Crystal & Symmetry & Case & Method & Remark & Result \\
\hline
TlTe & I4/mcm & (100) plane strained biaxially by +1% & DFT (r2SCAN) & doubtful & density of states within about 0.4 eV of the Fermi energy 0.243 states/eV per atom \\
Hf5ZrN6 & P2/m & +1.12% shear strain between [010] and [001] & DFT (PBE) & - & density of states within about 0.4 eV of the Fermi energy 0.297 states/eV per atom; total energy per atom referenced to zero strain 0.875 meV/atom; τ$_{shear}$ 2.160 GPa \\
TiSiC$_2$ & P3m1 & - & DFT (r2SCAN) & - & density of states within about 0.4 eV of the Fermi energy 0.411 states/eV per atom \\
VTaC$_2$ & P2/m & - & DFT (PBE) & - & density of states within about 0.4 eV of the Fermi energy 0.472 states/eV per atom \\
BaSr2Nb3O9 & P4/mmm & - & DFT (PBEsol) & doubtful & density of states within about 0.4 eV of the Fermi energy 0.235 states/eV per atom \\
HfTi2VO8 & P2 & +2% uniaxial strain along [010], other dimensions held & DFT (LDA) & doubtful & density of states within about 0.4 eV of the Fermi energy 0.279 states/eV per atom; spin polarization P close to the Fermi level 80.82 % \\
CoNi$_3$Cu$_8$ & Pm-3m & (110) plane strained biaxially by -3.6% & DFT (PBEsol) & - & density of states within about 0.4 eV of the Fermi energy 0.895 states/eV per atom; spin polarization P close to the Fermi level -30.64 %; maximum site-projected spin moment 1.520 Bohr magnetons \\
Si$_2$CGe & P3m1 & at a pressure of 4 GPa & DFT (LDA) & - & density of states within about 0.4 eV of the Fermi energy 0.277 states/eV per atom \\
TiMo$_2$N$_3$ & P-3m1 & +4.5% shear, axes [0001] and [11-20] & DFT (PBE) & - & density of states within about 0.4 eV of the Fermi energy 0.407 states/eV per atom; total energy per atom referenced to zero strain 15.98 meV/atom; τ$_{shear}$ 11.30 GPa \\
HfWO$_4$ & Pc & - & DFT (PBE) & - & density of states within about 0.4 eV of the Fermi energy 0.367 states/eV per atom \\
AgAlSb$_4$O$_{12}$ & P2/m & - & DFT (r2SCAN) & doubtful & density of states within about 0.4 eV of the Fermi energy 0.044 states/eV per atom \\
Ag6TeSe5 & P3m1 & - & DFT (LDA) & - & density of states within about 0.4 eV of the Fermi energy 0.338 states/eV per atom \\
GeSi$_3$C$_3$Sn & Pm & under uniaxial strain of +0.75% in the [001] direction & DFT (r2SCAN) & - & density of states within about 0.4 eV of the Fermi energy 0.073 states/eV per atom; total energy per atom referenced to zero strain 0.699 meV/atom; uniaxial stress (+ tensile, − compressive) 2.171 GPa \\
TaAsO & P2$_1$/c & - & DFT (PBEsol) & - & density of states within about 0.4 eV of the Fermi energy 0.415 states/eV per atom \\
Bi8Se3S & P3m1 & - & rVV10 & - & density of states within about 0.4 eV of the Fermi energy 0.491 states/eV per atom \\
HfWTi$_2$O$_8$ & Cm & under uniaxial strain of +4.5% in the [010] direction & DFT (LDA) & - & density of states within about 0.4 eV of the Fermi energy 0.300 states/eV per atom; total energy per atom referenced to zero strain 24.41 meV/atom; uniaxial stress (+ tensile, − compressive) 14.02 GPa \\
Si$_3$C$_2$Ge & P3m1 & at a pressure of 3 GPa & DFT (PBEsol) & - & density of states within about 0.4 eV of the Fermi energy 0.215 states/eV per atom \\
SnSiGe$_2$ & Pm & - & optB86b-vdW & - & density of states within about 0.4 eV of the Fermi energy 0.064 states/eV per atom \\
Hf2WMo3N6 & P3m1 & at 2 GPa & TPSS & - & density of states within about 0.4 eV of the Fermi energy 0.354 states/eV per atom \\
rock-salt InN & Fm-3m & started as Cmcm & DFT (PBE) & - & density of states within about 0.4 eV of the Fermi energy 0.038 states/eV per atom; energy difference ΔE with respect to the zincblende phase 204.4 meV/atom \\
TiTa$_8$AlC$_6$ & P-6m2 & - & DFT (PBEsol) & - & density of states within about 0.4 eV of the Fermi energy 0.452 states/eV per atom; spin polarization P close to the Fermi level 2.91 %; maximum site-projected spin moment 0.241 Bohr magnetons \\
Mn$_2$HgSn & Pmmm & (100) plane strained biaxially by +1.5% & DFT (LDA) & - & density of states within about 0.4 eV of the Fermi energy 0.681 states/eV per atom; maximum site-projected spin moment 3.837 Bohr magnetons \\
niobium tungsten titanium oxide (NbWTi2O8) & P2/m, No. 10 & - & TPSS & - & density of states within about 0.4 eV of the Fermi energy 0.480 states/eV per atom \\
CrPdOSe & Pm & - & DFT (LDA) & - & density of states within about 0.4 eV of the Fermi energy 0.650 states/eV per atom; maximum site-projected spin moment 1.716 Bohr magnetons \\